DFT results

[r2SCAN+rVV10] SiH/In2Se3-oct van der Waals heterostructure (remark: unreliable, as it has next to no gap): interlayer binding energy = 8.31 meV Å⁻², interfacial distance = 2.71 Å, dipole-induced potential step at the interface = -0.213 eV
[a fit to the RPA's screening (on r2SCAN's bands)] LaY2BiTa2O12 (C2/c): screening parameter = 1.41 Å⁻¹
[r2SCAN+rVV10] Sr-terminated SrHfO3 (010) covered by Zr (0001) (remark: this method failed a lab check: a work of adhesion's change between two substrates): work of interfacial separation per unit area = 1.59 J/m2, work of adhesion (lesser of the work of separation and twice the metal surface energy) = 1.59 J/m2, contact angle θ = 101 deg
[r2SCAN+rVV10] LaRh (010) [Cmcm] grown on Cs2ZrCl6 (110) [Fm-3m]: shortest film–substrate distance = 2.49 Å, interfacial dipole shift = -0.764 eV
[r2SCAN+rVV10] In (101) [I4/mmm] grown on InF3 (01-12) [R-3c] (remark: this method failed a lab check: work of separation): interface separation energy = 0.628 J/m2
[r2SCAN+rVV10 with HSE06 band edges] LiF (100) [Fm-3m]/Na4OI2 (001) [I4/mmm] stack: band offset VBM(LiF) − VBM(Na4OI2) = -4.44 eV, band offset CBM(LiF) − CBM(Na4OI2) = 3.68 eV
[r2SCAN+rVV10] BaS (100) [Fm-3m] grown on CdTe (110) [F-43m], fit 2: interface separation energy = 0.414 J/m2, shortest film–substrate distance = 2.59 Å, interfacial dipole shift = -1.36 eV
[r2SCAN+rVV10 with HSE06 band edges] Bi2Se3/Sb2Te3 van der Waals heterostructure (remark: unreliable, as it has next to no gap): band offset CBM(Bi2Se3) − CBM(Sb2Te3) = -0.614 eV
[r2SCAN+rVV10] Fm-3m Pt(111) on P6/mmm ZrB2(0001): interface separation energy = 6.08 J/m2, shortest film–substrate distance = 2.58 Å, work function difference (Pt minus ZrB2) = 1.17 eV
[r2SCAN+rVV10] SrO (100) [Fm-3m] grown on GaAs (100) [F-43m]: interface separation energy = 0.828 J/m2, shortest film–substrate distance = 1.93 Å, interfacial dipole shift = -2.83 eV
[r2SCAN+rVV10 with HSE06 band edges] KCl (110) [Fm-3m]/CuInO2 (01-12) [R-3m] stack: band offset VBM(KCl) − VBM(CuInO2) = -2.99 eV, band offset CBM(KCl) − CBM(CuInO2) = 1.92 eV
[r2SCAN+rVV10 with HSE06 band edges] C2/c Nb2O5(100) on C2/c Ta2O5(100): band offset VBM(Nb2O5) − VBM(Ta2O5) = -0.139 eV, band offset CBM(Nb2O5) − CBM(Ta2O5) = -0.719 eV
[a dielectric-dependent hybrid + spin-orbit coupling] β-Al0.25Ga1.75O3/β-Al1.5In0.5O3 on β-Al0.25Ga1.75O3(010) (remark: this method failed a lab check: barrier for holes): band offset VBM(β-Al0.25Ga1.75O3) − VBM(β-Al1.5In0.5O3) = 0.255 eV
[r2SCAN+rVV10 with HSE06 band edges] P21/m V2O5(001) on Cmcm Al2TiO5(010): band offset VBM(V2O5) − VBM(Al2TiO5) = -1.45 eV, band offset CBM(V2O5) − CBM(Al2TiO5) = -3.34 eV
[r2SCAN+rVV10 with HSE06 band edges] I-42d AgGaSe2(103) on I-42d AgGaS2(103): band offset VBM(AgGaSe2) − VBM(AgGaS2) = 0.490 eV, band offset CBM(AgGaSe2) − CBM(AgGaS2) = -0.392 eV
[HSE06 + spin-orbit coupling] InAsP (68.75% P)/HgZnTe (31.25% Hg) heterojunction, coherently strained to (110)-oriented InAs (remark: this method failed a lab check: barrier for electrons): band offset CBM(Hg0.3125Zn0.6875Te) − CBM(InAs0.3125P0.6875) = 0.874 eV
[DFT-r2SCAN] AlN11Na4OSi7 (#144): formation energy = -1.35 eV/atom
[r2SCAN+rVV10] La2SiO5 (100) covered by Ir (001): film–substrate separation = 2.32 Å
[r2SCAN+rVV10 with HSE06 band edges] Mg (0001) [P63/mmc] deposited on ScF3 (100) [Pm-3m] (remark: this method failed a lab check: a barrier's change between two metals on one substrate): n-type Schottky barrier height = 1.19 eV, p-type Schottky barrier height = 7.60 eV
[r2SCAN+rVV10 with HSE06 band edges] Ti (0001) [P63/mmc] deposited on SiO2 (101) [P41212] (remark: this method failed a lab check: a barrier's change between two metals on one substrate): n-type Schottky barrier height = 2.08 eV, p-type Schottky barrier height = 5.48 eV; vs experimental value: Ti on SiO2 (amorphous): Schottky barrier for electrons 2.7 eV (film, metal-SiO2-Si(100) tunnel diodes, oxide 2-4 nm, mean value, C-V curves)
[r2SCAN+rVV10] P63mc InN(11-20) on I4/mmm Ba2SnO4(001): interface separation energy = 1.66 J/m2, shortest film–substrate distance = 2.28 Å, interfacial dipole shift = 3.08 eV
[r2SCAN+rVV10] MgAl2O4 (110) [Fd-3m] grown on Ga2AsP (100) [P-4m2] [zincblende (110)]: interface separation energy = 1.16 J/m2, shortest film–substrate distance = 1.93 Å, interfacial dipole shift = -1.16 eV
[r2SCAN+rVV10 with HSE06 band edges] LiOH (001) [P4/nmm]/NaH (100) [Fm-3m] stack: band offset VBM(LiOH) − VBM(NaH) = -1.86 eV, band offset CBM(LiOH) − CBM(NaH) = -0.564 eV
[r2SCAN+rVV10] MgCl2 (0001) [P-3m1] grown on CaBr2 (110) [Pnnm]: interface separation energy = 0.113 J/m2, shortest film–substrate distance = 3.45 Å, interfacial dipole shift = 0.00144 eV